crystal  system  theory  remark  shortest bond length between an P atom of the adsorbate and an Ir atom of the surface [Å]
PCl3 adsorbed on Ir(111), with a quarter layer of O in fcc hollows (2×2)  coverage 0.98 per nm², intact  rev-vdW-DF2  at best metastable, as a reacted form is lower in r2SCAN+rVV10  2.21